Task: estimate the r2SCAN+U result for Al4Ca3CoO10 (No. 29).
Answer: hole mass (along b) 5.6 m_e and hole mass (along c) 18 m_e

Q: What does r2SCAN+rVV10 give for AgTe3 (Im-3m)?
A: The elastic constant (C11) is 125 GPa, the elastic constant (C12) is 27.4 GPa and the elastic constant (C44) is 13.8 GPa.